First-principles data

[r²SCAN with HSE06 band edges] monoclinic HfO2 (P21/c), interstitial K, with the pure elements as reservoirs (remark: a lower state may be missing; not checked against measurements): formation energy with the Fermi level at midgap = 4.40 eV, most stable charge state with the Fermi level at midgap = 1 e
[HSE06] anatase titanium dioxide, phosphorus-on-titanium substitution (P_{Ti}), chemical potentials referenced to the elemental phases (remark: a hybrid suits this metal reservoir poorly; not checked against measurements): formation energy with the Fermi level at midgap = 3.56 eV, most stable charge state with the Fermi level at midgap = 1 e, E_f(q = +1, E_F = E_VBM) = 1.72 eV
[rev-vdW-DF2 with HSE06 band edges] wurtzite gallium nitride, boron-on-nitrogen substitution (B_{N}), chemical potentials referenced to the elemental phases (remark: not checked against measurements): formation energy with the Fermi level at midgap = 5.06 eV, most stable charge state with the Fermi level at midgap = 0.00 e
[rev-vdW-DF2 with HSE06 band edges] Al7BN8 (Cm, no. 8), silicon-on-aluminum substitution (Si_{Al}), ordered alloy, Wyckoff 4b, NN: 4 N, d_avg = 1.88 Å, Δμ_i = 0 vs. pure elements (remark: a lower state may be missing; not checked against measurements): formation energy with the Fermi level at midgap = 0.16 eV, most stable charge state with the Fermi level at midgap = 1 e
[HSE06] ferroelectric orthorhombic zirconia, interstitial palladium atom (Pd_{i}), chemical potentials referenced to the elemental phases (remark: a lower state may be missing; a hybrid suits this metal reservoir poorly; not checked against measurements): formation energy with the Fermi level at midgap = 4.69 eV, most stable charge state with the Fermi level at midgap = 1 e, E_f(q = +4, E_F = E_VBM) = -3.21 eV, E_f(q = +2, E_F = E_VBM) = -0.59 eV, E_f(q = +1, E_F = E_VBM) = 1.93 eV, E_f(q = 0, E_F = E_VBM) = 4.89 eV
[HSE06] 3R-molybdenum disulfide, interstitial zinc atom (Zn_{i}), chemical potentials referenced to the elemental phases (remark: a lower state may be missing; not checked against measurements): formation energy with the Fermi level at midgap = 1.59 eV, most stable charge state with the Fermi level at midgap = 1 e, E_f(q = +2, E_F = E_VBM) = 0.28 eV, E_f(q = +1, E_F = E_VBM) = 0.93 eV, E_f(q = 0, E_F = E_VBM) = 1.89 eV
[HSE06] cubic ceria, interstitial copper atom (Cu_{i}), chemical potentials referenced to the elemental phases (remark: a lower state may be missing; not checked against measurements): formation energy with the Fermi level at midgap = 1.50 eV, most stable charge state with the Fermi level at midgap = 1 e, E_f(q = +3, E_F = E_VBM) = -2.66 eV, E_f(q = +2, E_F = E_VBM) = -2.04 eV, E_f(q = +1, E_F = E_VBM) = -0.31 eV
[r²SCAN with HSE06 band edges] sapphire (alumina), interstitial molybdenum atom (Mo_{i}), chemical potentials referenced to the elemental phases (remark: a lower state may be missing; an unsure finite-size correction; the guest may have taken a host atom's site; not checked against measurements): formation energy with the Fermi level at midgap = 8.31 eV, most stable charge state with the Fermi level at midgap = 3 e
[rev-vdW-DF2 with HSE06 band edges] CuAu-ordered AlGaAs2, lithium-on-gallium substitution (Li_{Ga}), ordered alloy, chemical potentials referenced to the elemental phases (remark: not checked against measurements): formation energy with the Fermi level at midgap = 0.60 eV, most stable charge state with the Fermi level at midgap = -2 e
[rev-vdW-DF2 with HSE06 band edges] tetragonal lead titanate (P4mm, no. 99), interstitial zinc atom (Zn_{i}), chemical potentials referenced to the elemental phases (remark: a lower state may be missing; not checked against measurements): formation energy with the Fermi level at midgap = 1.33 eV, most stable charge state with the Fermi level at midgap = 2 e
[HSE06] hafnium silicate (I41/amd, no. 141), germanium-on-hafnium substitution (Ge_{Hf}), chemical potentials referenced to the elemental phases (remark: a hybrid suits this metal reservoir poorly; not checked against measurements): formation energy with the Fermi level at midgap = 8.99 eV, most stable charge state with the Fermi level at midgap = 0.00 e, E_f(q = +2, E_F = E_VBM) = 7.70 eV, E_f(q = 0, E_F = E_VBM) = 8.99 eV, E_f(q = -2, E_F = E_VBM) = 16.89 eV
[rev-vdW-DF2 with HSE06 band edges] α-GeTe (R3m), Ru on Ge's site, with the pure elements as reservoirs (remark: not checked against measurements): formation energy with the Fermi level at midgap = 1.22 eV, most stable charge state with the Fermi level at midgap = -3 e
[HSE06] cubic Dy₂O₃, boron substituting for dysprosium, substitutional 8a site bonded to 6 O, mean bond length at the site 2.28 Å, atoms exchanged with the pure elemental phases (remark: the guest's 4f shell is frozen; not checked against measurements): formation energy with the Fermi level at midgap = 4.98 eV, most stable charge state with the Fermi level at midgap = 0.00 e, E_f(q = +1, E_F = E_VBM) = 4.02 eV, E_f(q = 0, E_F = E_VBM) = 4.98 eV, E_f(q = -1, E_F = E_VBM) = 10.04 eV
[rev-vdW-DF2 with HSE06 band edges] bixbyite yttrium oxide, antimony-on-yttrium substitution (Sb_{Y}), Wyckoff 8a site with 6 O neighbours, mean distance 2.28 Å, chemical potentials set to the elemental phases (remark: not checked against measurements): formation energy with the Fermi level at midgap = 6.69 eV, most stable charge state with the Fermi level at midgap = 2 e
[rev-vdW-DF2 with HSE06 band edges] rutile SnO2 (P42/mnm), interstitial Ta, with the pure elements as reservoirs (remark: a lower state may be missing; an unsure finite-size correction; not checked against measurements): formation energy with the Fermi level at midgap = -3.98 eV, most stable charge state with the Fermi level at midgap = 5 e
[r²SCAN+rVV10 with HSE06 band edges] α-tin monoxide (P4/nmm, no. 129), germanium-on-tin substitution (Ge_{Sn}), chemical potentials referenced to the elemental phases (remark: an unsure finite-size correction; not checked against measurements): formation energy with the Fermi level at midgap = 0.66 eV, most stable charge state with the Fermi level at midgap = 0.00 e